Calculated properties

amorphous SiO2 with 4.1 OH per nm², reaction O-[C3H9Si]* + MoCl5 → O-MoCl4* + [C3H9Si]Cl at a full inhibitor layer of (dimethylamino)trimethylsilane (bound by SiMe3(NMe2) + H* → SiC3H9* + C2H7N; 2.8 per nm²), 1.45 nm² cell, gas at 10 Pa | transition-state theory on HSE06-D3(BJ)//r2SCAN+rVV10 (remark: not checked against measurements; one patch of a glass that a learned potential made; the slab has a lower form; with estimated vibrations) | Arrhenius activation energy referenced to the adsorbed state at 400 °C 1.72 eV | log10 of the rate constant from the adsorbed state in s⁻¹ at 400 °C -0.7 | base-10 logarithm of the reverse rate coefficient in s⁻¹ at 400 °C 2.8 | log10 of the probability of reaction per gas-surface collision at 400 °C -12.8
amorphous Al2O3 with 7.2×10¹⁴ OH/cm², reaction O-H* + Ru(PhEt)(Et-chd) → O-Ru(PhEt)(Et-chd·H)* (Ru(PhEt)(Et-chd) = (1-ethyl-1,4-cyclohexadiene)(ethylbenzene)ruthenium), cell footprint 1.11 nm², gas pressure set to 10 Pa | transition-state theory on r2SCAN+rVV10 (remark: this method missed its lab check on sticking probabilities; a lower path may exist; crowded by its periodic images; one patch of a glass that a learned potential made; the slab has a lower form) | Arrhenius activation energy referenced to the adsorbed state at 250 °C 1.49 eV | log10 of the forward prefactor in s⁻¹ at 250 °C, with the adsorbed state as the initial state 12.3 | log10 of the rate constant from the adsorbed state in s⁻¹ at 250 °C -2.1 | base-10 logarithm of the reverse rate coefficient in s⁻¹ at 250 °C 7.9 | base-10 logarithm of the per-site forward rate in s⁻¹ at 250 °C, assuming no reverse reaction -6.0
amorphous HfO2 with 6.7×10¹⁴ OH/cm², reaction O-H* + HfCp(NMe2)3 → O-Hf(C5H5)(NMe2)2* + HNMe2 (HfCp(NMe2)3 = (cyclopentadienyl)tris(dimethylamido)hafnium) at a full inhibitor layer of trichloro(propyl)silane (bound by Si(nPr)Cl3 + H* → SiC3H7Cl2* + HCl; 2.5 per nm²), less one molecule per cell,, cell footprint 1.19 nm², gas pressure set to 10 Pa | transition-state theory on HSE06-D3(BJ)//r2SCAN+rVV10 (remark: not checked against measurements; a surface atom is drawn up, over an unknown barrier; from a constrained structure, not a true saddle; one patch of a glass that a learned potential made; the top may be a constrained point on the way into the layer; with estimated vibrations) | Arrhenius activation energy referenced to the adsorbed state at 250 °C 1.55 eV | log10 of the rate constant from the adsorbed state in s⁻¹ at 250 °C -6.8 | base-10 logarithm of the reverse rate coefficient in s⁻¹ at 250 °C 5.4 | log10 of the probability of reaction per gas-surface collision at 250 °C -15.0
pristine Ru(0001), reaction AlMe3 → C3H8Al* + H* (by C-H scission; AlMe3 = trimethylaluminium) at a full inhibitor layer of aniline (bound by aniline → C6H6N* + ½ H2; 1.9 per nm²), cell footprint 1.57 nm², gas pressure set to 10 Pa | transition-state theory on optB88-vdW//r2SCAN+rVV10 (remark: not checked against measurements; an unconfirmed saddle; other bonds change too; with estimated vibrations) | Arrhenius activation energy referenced to the adsorbed state at 250 °C 0.62 eV | log10 of the rate constant from the adsorbed state in s⁻¹ at 250 °C 7.1 | base-10 logarithm of the reverse rate coefficient in s⁻¹ at 250 °C 6.9 | log10 of the probability of reaction per gas-surface collision at 250 °C 0.0
amorphous Si3N4 with 4.3 NH2 and 4.3 NH per 100 Å² of surface, reaction N-H* + MoO2Cl2 → N-MoO2Cl* + HCl at a full inhibitor layer of benzoic acid (bound by PhCOOH + NH2* → C7H5O2* + NH3; 4.3 per nm²), cell footprint 1.16 nm², gas pressure set to 10 Pa | transition-state theory on r2SCAN+rVV10 (remark: not checked against measurements; an unconfirmed saddle; its edge-sharing tetrahedra may be unusually reactive; one patch of a glass that a learned potential made; the slab has a lower form; with estimated vibrations) | Arrhenius activation energy referenced to the adsorbed state at 400 °C 2.31 eV | log10 of the forward prefactor in s⁻¹ at 400 °C, with the adsorbed state as the initial state 12.4 | log10 of the rate constant from the adsorbed state in s⁻¹ at 400 °C -5.0 | log10 of the probability of reaction per gas-surface collision at 400 °C -19.3
bare W(110), reaction Hf(NMe2)4 → C8H23HfN4* + H* (by C-H scission; Hf(NMe2)4 = tetrakis(dimethylamido)hafnium) at a full inhibitor layer of thiophene (bound by thiophene → C4H4S*; 2.7 per nm²), less one molecule per cell,, 1.48 nm² cell, gas at 10 Pa | transition-state theory on optB88-vdW//r2SCAN+rVV10 (remark: not checked against measurements; with estimated vibrations) | Arrhenius activation energy referenced to the adsorbed state at 250 °C 0.53 eV | log10 of the rate constant from the adsorbed state in s⁻¹ at 250 °C 3.4 | base-10 logarithm of the reverse rate coefficient in s⁻¹ at 250 °C 3.7 | log10 of the probability of reaction per gas-surface collision at 250 °C -5.5
bare TiN(100), reaction TiCl4 → TiCl3* + Cl*, 1.16 nm² cell, gas at 10 Pa | transition-state theory on optB88-vdW//r2SCAN+rVV10 (remark: r2SCAN+rVV10 missed its lab check on sticking probabilities; a structure isn't fully relaxed; the path was followed in a higher electronic state) | Arrhenius activation energy referenced to the adsorbed state at 250 °C 1.20 eV | log10 of the rate constant from the adsorbed state in s⁻¹ at 250 °C 1.9 | base-10 logarithm of the reverse rate coefficient in s⁻¹ at 250 °C 10.6 | base-10 logarithm of the per-site forward rate in s⁻¹ at 250 °C, assuming no reverse reaction 1.8
pristine Cu(111), reaction Hf(NO3)4 → HfN4O12* (with its ring open) at a full inhibitor layer of acetic acid (bound by AcOH → C2H3O2* + ½ H2; 6.7 per nm²), less one molecule per cell,, cell footprint 1.48 nm², gas pressure set to 10 Pa | transition-state theory on r2SCAN+rVV10 (remark: not checked against measurements; the inhibitors move aside, over an unknown barrier; the top may be a constrained point on the way into the layer; with estimated vibrations) | Arrhenius activation energy referenced to the adsorbed state at 250 °C 0.07 eV | log10 of the forward prefactor in s⁻¹ at 250 °C, with the adsorbed state as the initial state 13.0 | log10 of the rate constant from the adsorbed state in s⁻¹ at 250 °C 12.3 | base-10 logarithm of the reverse rate coefficient in s⁻¹ at 250 °C -2.2 | log10 of the probability of reaction per gas-surface collision at 250 °C 0.0